Computed values

With transition-state theory on RPBE, we obtain for a single Cu adatom at an A step (with a square microfacet) of fcc Co(111) (remark: the same calculation in r2SCAN+rVV10 missed its lab check on barriers; the prefactor is assumed, and may be tenfold off) an exchange rate per path for step descent at 25 °C of 920 s⁻¹, an exchange rate per path for step descent at 100 °C of 67000 s⁻¹, an exchange rate per path for step descent at 250 °C of 8.7e+06 s⁻¹ and an exchange rate per path for step descent at 400 °C of 1.3e+08 s⁻¹.
Calculations on a lone Pt adatom at an A-type step edge on the Pt(111) surface with transition-state theory on RPBE with PBEsol's prefactor (remark: the same calculation in r2SCAN+rVV10 missed its lab check on barriers; the prefactor is assumed, and may be tenfold off) yield an exchange rate per path for step descent at 25 °C of 1e+07 s⁻¹, an exchange rate per path for step descent at 100 °C of 1.2e+08 s⁻¹, an exchange rate per path for step descent at 250 °C of 1.9e+09 s⁻¹ and an exchange rate per path for step descent at 400 °C of 8.7e+09 s⁻¹.
With transition-state theory on RPBE with PBEsol's prefactor, we obtain for a Ru monomer at a triangular-microfacet B step of Ru(0001) with every third edge atom replaced by Mn (remark: the same calculation in r2SCAN+rVV10 missed its lab check on barriers; functionals disagree on its spin; the added element's arrangement is assumed; the prefactor is assumed, and may be tenfold off) an exchange rate per path for step descent at 25 °C of 1.3e+08 s⁻¹, an exchange rate per path for step descent at 100 °C of 1e+09 s⁻¹, an exchange rate per path for step descent at 250 °C of 1.1e+10 s⁻¹ and an exchange rate per path for step descent at 400 °C of 3.9e+10 s⁻¹.
Calculations on a lone copper adatom at an A step on Cu(111) whose edge has silver in every second site with transition-state theory on r2SCAN+rVV10 (remark: this method missed its lab check on barriers; the added element's arrangement is assumed; the prefactor is assumed, and may be tenfold off) yield an exchange rate per path for step descent at 25 °C of 1.2e+07 s⁻¹, an exchange rate per path for step descent at 100 °C of 1.3e+08 s⁻¹, an exchange rate per path for step descent at 250 °C of 2.1e+09 s⁻¹ and an exchange rate per path for step descent at 400 °C of 9.5e+09 s⁻¹.
With transition-state theory on RPBE with r2SCAN+rVV10's prefactor, we obtain for an Mo adatom at a close-packed step on Mo(110) with Ag at alternate step-edge sites (remark: the same calculation in r2SCAN+rVV10 missed its lab check on barriers; the adatom is metastable, as it's lower once it enters or rearranges the surface; the added element's arrangement is assumed; the prefactor is assumed, and may be tenfold off) an exchange rate per path for step descent at 25 °C of 19000 s⁻¹, an exchange rate per path for step descent at 100 °C of 780000 s⁻¹, an exchange rate per path for step descent at 250 °C of 5.3e+07 s⁻¹ and an exchange rate per path for step descent at 400 °C of 5.5e+08 s⁻¹.
Calculations on the Ru monomer at an A step (square microfacet) on Ag(111) with transition-state theory on r2SCAN+rVV10 (remark: this method missed its lab check on barriers; the adatom is metastable, as it's lower once it enters or rearranges the surface; the prefactor is assumed, and may be tenfold off) yield an exchange rate per path for step descent at 25 °C of 5.6e+09 s⁻¹ and an exchange rate per path for step descent at 100 °C of 1.6e+10 s⁻¹.
Calculations on a lone rhodium adatom at an A step on Rh(111) whose edge has bismuth in every second site with transition-state theory on r2SCAN+rVV10 with PBEsol's prefactor (remark: this method missed its lab check on barriers; the adatom is metastable, as it's lower once it enters or rearranges the surface; the slab's magnetism may be an artefact; the added element's arrangement is assumed; the prefactor is assumed, and may be tenfold off) yield an exchange rate per path for step descent at 25 °C of 33000 s⁻¹, an exchange rate per path for step descent at 100 °C of 1.2e+06 s⁻¹, an exchange rate per path for step descent at 250 °C of 7.1e+07 s⁻¹ and an exchange rate per path for step descent at 400 °C of 6.8e+08 s⁻¹.
Calculations on a single Ir adatom at a close-packed step of Ta(110) with transition-state theory on r2SCAN+rVV10 with PBEsol's prefactor (remark: this method missed its lab check on barriers; the program warned about an electronic state; the slab's magnetism may be an artefact; the prefactor is assumed, and may be tenfold off) yield an exchange rate per path for step descent at 25 °C of 0.21 s⁻¹, an exchange rate per path for step descent at 100 °C of 78 s⁻¹, an exchange rate per path for step descent at 250 °C of 65000 s⁻¹ and an exchange rate per path for step descent at 400 °C of 2.7e+06 s⁻¹.
Calculations on a single Mo adatom at a close-packed step of W(110) with transition-state theory on r2SCAN+rVV10 (remark: this method missed its lab check on barriers; the slab's magnetism may be an artefact; the prefactor is assumed, and may be tenfold off) yield an exchange rate per path for step descent at 25 °C of 4.6e-12 s⁻¹, an exchange rate per path for step descent at 100 °C of 2.6e-07 s⁻¹, an exchange rate per path for step descent at 250 °C of 0.067 s⁻¹ and an exchange rate per path for step descent at 400 °C of 67 s⁻¹.